Simulation summary

crystal, space group, case, theory, surface energy [J/m²]
Au2Ni3Sn2, R-3m, "(0001) surface, 13.5 Å film", r2SCAN, 1.18
Li2ZrF6, P-31m, "(10-11) surface, 12.6 Å film", PBEsol, 0.35